DFT results

compound & space group & case & method & remark & result \\
\hline
ordered Mg$_{0.6}$Zn$_{0.4}$O & C2/m & - & HSE06@PBE & - & theoretical band gap 4.16 eV \\
δ-molybdenum mononitride & P6$_{3}$mc & +2% biaxial strain in the (0001) plane, other dimensions held & LDA & - & mean distance to the nearest neighbour 2.141 Å; shortest distance from Mo to its first shell of neighbours 2.127 Å; longest distance from Mo to its first shell of neighbours 2.222 Å \\
Ba2 Nb1 O6 Ti1 & P4/mmm & - & MACE-MPA-0 (machine-learned potential) & without LO-TO splitting & highest zone-center phonon 463 cm⁻¹ \\
N2 Ta1 V1 & P$\bar{6}$ & -0.75% uniaxial strain along [1-100] & PBEsol & - & energy relative to the unstrained cell 0.822 meV/atom; uniaxial stress, positive in tension -3.180 GPa \\
β-Si3N4 & P63/m & -2% uniaxial strain along [1-100] & PBE & - & hole mass (harmonic mean over directions) 1.027 m_e; energy relative to the unstrained cell 4.125 meV/atom; uniaxial stress, positive in tension -6.107 GPa \\
ordered NbAs$_{0.5}$P$_{0.5}$ & Pc & at 3 GPa & PBE & - & lattice constant a 4.799 Å; lattice constant b 4.798 Å; lattice constant c 6.228 Å; density 7.320 g/cm³; mean distance to the nearest neighbour 2.553 Å; shortest distance from As to its first shell of neighbours 2.570 Å \\
Co3 Fe1 Mn1 Pd3 & P4mm & -0.8% biaxial strain in the (001) plane & PBE & - & strain normal to the (001) plane 1.248 % \\
Co1 In2 Ni1 & P4/mmm & - & PBE & - & density 9.254 g/cm³; mean distance to the nearest neighbour 2.725 Å; lattice constant a 4.432 Å; lattice constant c 3.172 Å; mean distance from the In site to its 12 nearest neighbours 2.861 Å \\
Re1 S1 Se1 & R3m & - & optB88-vdW & without LO-TO splitting & highest zone-center phonon 352 cm⁻¹ \\
Al1 As4 Ga6 P3 & R3m & +2% biaxial strain in the (0001) plane, other dimensions held & GFN1-xTB (tight binding) & - & energy relative to the unstrained cell 8.323 meV/atom; mean in-plane stress, positive in tension 2.755 GPa \\
Ag2 Ba1 Ca1 Si2 & Pmm2 & - & PET-MAD-S 1.6 (machine-learned potential) & without LO-TO splitting & highest zone-center phonon 311 cm⁻¹ \\
ordered AlSb$_{0.25}$P$_{0.75}$ & P$\bar{4}$3m & - & PBEsol & - & volume 22.4 Å³ per atom \\
Co1 Ge2 La1 Ni1 & I$\bar{4}$m2 & - & PBEsol & - & density 7.943 g/cm³; mean distance to the nearest neighbour 2.523 Å; lattice constant a 4.100 Å; lattice constant c 9.996 Å; mean distance from the Ni site to its 4 nearest neighbours 2.356 Å \\
lanthanum niobate & P$\bar{4}$m2 & - & r2SCAN & doubtful: it includes the strain energy of another functional's geometry & formation energy -3.04 eV per atom \\
ordered InP$_{0.75}$As$_{0.25}$ & Amm2 & - & SevenNet-l3i5 (machine-learned potential) & - & formation energy -0.23 eV per atom \\
Co1 Fe2 Ni1 & P4/mmm & +4.5% shear strain between [001] and [100] & r2SCAN & - & density of states within about 0.4 eV of the Fermi level 0.710 states/eV per atom; spin polarisation near the Fermi level -64.67 %; largest spin moment on one atom 3.182 μB \\
B6 N5 P1 & Cm & +2% biaxial strain in the (010) plane & r2SCAN & doubtful & hole mass (harmonic mean over directions) 0.309 m_e \\
SnGe & Pmma & - & PBE & - & volume 30.1 Å³ per atom \\
ordered Sc$_{0.6}$Al$_{0.4}$N & C2/m & +3% biaxial strain in the (100) plane, other dimensions held & PBEsol & - & electron effective mass 0.34 electron masses \\
Ge1 O2 Pb1 & P4/nmm & - & rVV10 & - & electron effective mass 0.36 electron masses \\
Si5 Sn1 & P3m1 & - & PET-MAD-S 1.6 (machine-learned potential) & - & shear modulus (Hill average) 44.39 GPa; Young's modulus (Hill average) 111.4 GPa; elastic constant C11 138.5 GPa; elastic constant C12 46.06 GPa; elastic constant C13 38.22 GPa; elastic constant C33 160.4 GPa \\
K2 Mn2 O3 & P2$_{1}$/c & -2.25% biaxial strain in the (100) plane, other dimensions held & PBE & - & magnetic moment 1.43 μB per atom \\
ordered In$_{0.75}$Ga$_{0.25}$P & Cm & - & PBE & - & electron effective mass 0.06 electron masses \\
InGa3As2Sb2 & Pm & -1% biaxial strain in the (001) plane & PBE & - & theoretical band gap 0.00 eV \\
Co2ZrSi6 & P-3m1 & - & PBE & - & volume 14.7 Å³ per atom \\
2H-gallium(III) phosphide & - & - & r2SCAN & - & energy relative to the zinc blende structure 10.63 meV/atom \\
SiGeO4 & P21/c & +2.25% biaxial strain in the (001) plane & r2SCAN & - & volume 8.8 Å³ per atom \\
ordered Hf$_{0.75}$Ti$_{0.25}$O$_{2}$ & Immm & -3% uniaxial strain along [100] & PBEsol & doubtful & energy relative to the unstrained cell 13.90 meV/atom \\
In1 Zn1 & C2/m & - & PBEsol & - & longitudinal speed of sound in a polycrystal 3.258 km/s; transverse speed of sound in a polycrystal 1.551 km/s; elastic Debye temperature 191.1 K \\
rock salt tin antimonide & Fm$\bar{3}$m & -1% uniaxial strain along [001] & PBEsol & - & lowest optical phonon at the zone centre (negative if imaginary) 81.83 cm⁻¹ \\
O2 Sn1 Zn1 & P4mm & - & rev-vdW-DF2 & doubtful & electron effective mass 0.54 electron masses \\
RbHg2AsSe & I-4m2 & - & PBEsol & - & density 6.328 g/cm³; lattice constant a 4.713 Å; mean distance from the Hg site to its 3 nearest neighbours 2.626 Å \\